1. rhombohedral Sn7Mn6Sc in R3m: r²SCAN shear modulus 25 GPa, Young's modulus 64 GPa
2. triclinic BiAs3O6 in P-1: r²SCAN shear modulus 14 GPa, Young's modulus 35 GPa
3. monoclinic CrGaO3 in C2/m: r²SCAN shear modulus 81 GPa, Young's modulus 212 GPa
4. Ta3Zn in P4/nmm: r²SCAN shear modulus 35 GPa, Young's modulus 98 GPa
5. Sc2TeS2 in R-3m: r²SCAN shear modulus 15 GPa, Young's modulus 37 GPa
6. tetragonal Ba4As2Te in I-42d: r²SCAN shear modulus 18 GPa, Young's modulus 45 GPa
7. trigonal SnIrGe3 in P3121: r²SCAN shear modulus 55 GPa, Young's modulus 141 GPa
8. hexagonal PdBa in P63/mmc: PBEsol shear modulus 16 GPa, Young's modulus 43 GPa
9. monoclinic CuN2O6 in P21/c: r2SCAN+rVV10 shear modulus 8 GPa, Young's modulus 20 GPa
10. hexagonal Ta16CsC8P4S8 in P-6m2: r²SCAN shear modulus 33 GPa, Young's modulus 84 GPa
11. orthorhombic SnZrS3 in Pnma: r2SCAN+rVV10 shear modulus 20 GPa, Young's modulus 51 GPa
12. AlSb3 in P63mc: r2SCAN+rVV10 shear modulus 13 GPa, Young's modulus 30 GPa
13. cubic In2S3 in Ia-3: r2SCAN+rVV10 shear modulus 23 GPa, Young's modulus 63 GPa
14. RhIr(CN)4 in I4/m: r2SCAN+rVV10 shear modulus 45 GPa, Young's modulus 79 GPa
15. trigonal SrGeTeO6 in P312: r²SCAN shear modulus 56 GPa, Young's modulus 144 GPa
16. tetragonal BeNiTa in P4/nmm: r²SCAN shear modulus 83 GPa, Young's modulus 218 GPa
17. Sc2HfGa in P-3m1: r²SCAN shear modulus 47 GPa, Young's modulus 118 GPa
18. orthorhombic Al4Sb2Te3 in Imm2: r2SCAN+D4 shear modulus 22 GPa, Young's modulus 55 GPa
19. hexagonal Al3Hf11B16 in P-6m2: r²SCAN shear modulus 174 GPa, Young's modulus 405 GPa
20. cubic AlGaIr2 in Fm-3m: r²SCAN shear modulus 93 GPa, Young's modulus 249 GPa
21. triclinic Dy5MoB6O18 in P-1: r²SCAN shear modulus 59 GPa, Young's modulus 158 GPa
22. orthorhombic SrLiAs in Pnma: r2SCAN+rVV10 shear modulus 31 GPa, Young's modulus 76 GPa
23. monoclinic HgLi2S2 in C2/m: r2SCAN+rVV10 shear modulus 16 GPa, Young's modulus 40 GPa
24. orthorhombic Ga2Zr in Imma: r²SCAN shear modulus 76 GPa, Young's modulus 189 GPa
25. tetragonal InCsS2 in I4/mcm: r2SCAN+rVV10 shear modulus 15 GPa, Young's modulus 38 GPa
26. Ti2TaAu3C2 in R-3m: r²SCAN shear modulus 79 GPa, Young's modulus 207 GPa
27. Nd2Ru2Al2B in I4/mmm: r²SCAN shear modulus 70 GPa, Young's modulus 171 GPa
28. KSr5Cr8P8 in Amm2: r2SCAN+rVV10 shear modulus 22 GPa, Young's modulus 53 GPa
29. rhombohedral AlCo4Ge3 in R3: r²SCAN shear modulus 97 GPa, Young's modulus 246 GPa
30. HfNi4Pt in F-43m: r²SCAN shear modulus 108 GPa, Young's modulus 280 GPa
31. cubic ZnLi2F4 in Fd-3m: r²SCAN shear modulus 25 GPa, Young's modulus 67 GPa
32. orthorhombic FeMn3Ge2 in Ibam: r²SCAN shear modulus 30 GPa, Young's modulus 81 GPa